Computed values

formula & symmetry & case & method & remark & result & experiment \\
\hline
α-sodium aluminate & - & +2.4% biaxial strain in the (0001) plane & PBE & - & orientationally averaged effective hole mass (harmonic average) 2.173 m0; strain-induced change in total energy 12.66 meV atom⁻¹; direction-averaged in-plane stress σip (positive for tension) 8.514 GPa & - \\
orthorhombic ordered Mg0.5Zn0.5Se0.5Te0.5 & Pmm2 & +1% biaxial strain in the (001) plane & PBEsol & - & orientationally averaged effective hole mass (harmonic average) 0.310 m0; strain-induced change in total energy 0.815 meV atom⁻¹; direction-averaged in-plane stress σip (positive for tension) 0.518 GPa & - \\
tetragonal HfSiO4 (hafnium silicate) & P-42_1m & at 5 GPa & LDA & - & orientationally averaged effective hole mass (harmonic average) 2.095 m0 & - \\
monoclinic ordered Mg2Sn0.5Si0.5O4 & P2/m & - & PBE & - & orientationally averaged effective hole mass (harmonic average) 2.262 m0 & - \\
K2CuSb & Cmcm & - & mBJ & - & orientationally averaged effective hole mass (harmonic average) 2.014 m0 & - \\
β-Zn2P2O7 & C2/m & at 3 GPa & r²SCAN & - & orientationally averaged effective hole mass (harmonic average) 1.335 m0 & - \\
orthorhombic VKSO6 & P2_12_12_1 & +1.8% shear strain between [100] and [010] & LDA & - & orientationally averaged effective hole mass (harmonic average) 9.113 m0; strain-induced change in total energy 0.213 meV atom⁻¹; stress in shear 0.280 GPa & - \\
tetragonal ordered Cd0.2Zn0.8S & I-4m2 & on the lattice of CdZn4Se5 & PBE & - & orientationally averaged effective hole mass (harmonic average) 0.317 m0 & - \\
trigonal lithium copper chloride Li2CuCl3 & P-3m1 & - & PW91 & - & orientationally averaged effective hole mass (harmonic average) 2.529 m0 & - \\
tetragonal La2Na2Si3O10 & I4/mmm & -0.8% biaxial strain in the (001) plane & PBEsol & - & orientationally averaged effective hole mass (harmonic average) 1.288 m0; strain-induced change in total energy 1.530 meV atom⁻¹; direction-averaged in-plane stress σip (positive for tension) -2.934 GPa & - \\
cubic sodium thioantimonate & - & at 1 GPa & GLLB-SC & - & orientationally averaged effective hole mass (harmonic average) 1.048 m0 & - \\
rock-salt sodium chloride & Fm-3m & - & PBE+D3(BJ) & - & orientationally averaged effective hole mass (harmonic average) 1.293 m0 & - \\
cubic tin strontium titanium oxide SnSrTi2O6 & Fm-3m & - & PBEsol & doubtful & orientationally averaged effective hole mass (harmonic average) 0.684 m0 & - \\
tetragonal ordered SrHf0.5Zr0.5O3 & I4/m & +1.6% biaxial strain in the (001) plane, other dimensions held & r²SCAN & doubtful & orientationally averaged effective hole mass (harmonic average) 2.151 m0 & - \\
wurtzite aluminum phosphide & P6_3mc & -1.2% biaxial strain in the (11-20) plane & r²SCAN & - & orientationally averaged effective hole mass (harmonic average) 0.474 m0; strain-induced change in total energy 3.436 meV atom⁻¹; direction-averaged in-plane stress σip (positive for tension) -2.240 GPa & - \\
InScAlN3 & P21 & - & PBE & - & orientationally averaged effective hole mass (harmonic average) 1.786 m0 & - \\
wurtzite cadmium sulfide & P6_3mc & - & mBJ & - & orientationally averaged effective hole mass (harmonic average) 0.584 m0 & hole mass = 0.8 m_e (300 K) \\
Ge2SeTe & - & sheet, -1% uniaxial strain in its plane, at right angles to a shortest lattice vector & LDA & - & orientationally averaged effective hole mass (harmonic average) 0.167 m0 & - \\
monoclinic indium gallium aluminum nitride In2GaAl3N6 & Cm & - & PBE+D3(BJ) & doubtful & orientationally averaged effective hole mass (harmonic average) 0.619 m0 & - \\
14H-silicon carbide & P3m1 & -1.2% biaxial strain in the (0001) plane & PBEsol & - & orientationally averaged effective hole mass (harmonic average) 0.747 m0; strain-induced change in total energy 6.330 meV atom⁻¹; direction-averaged in-plane stress σip (positive for tension) -7.511 GPa & unstrained SiC (phase not stated): hole mass = 1 m_e \\
WMoTe4 & P-6m2 & +2.4% shear strain between [1-100] and [0001] & rev-vdW-DF2 & doubtful & orientationally averaged effective hole mass (harmonic average) 1.424 m0 & - \\
monoclinic barium aluminum hafnium oxide Ba3Al2HfO8 & Cm & - & rSCAN & - & orientationally averaged effective hole mass (harmonic average) 1.875 m0 & - \\
rhombohedral SnPbPSb & R3m & - & PBE+D3(BJ) & - & orientationally averaged effective hole mass (harmonic average) 0.263 m0 & - \\
rhombohedral CdGeO3 (cadmium metagermanate) & R-3c & +2% biaxial strain in the (0001) plane & r²SCAN & - & orientationally averaged effective hole mass (harmonic average) 2.078 m0; strain-induced change in total energy 11.82 meV atom⁻¹; direction-averaged in-plane stress σip (positive for tension) 9.096 GPa & - \\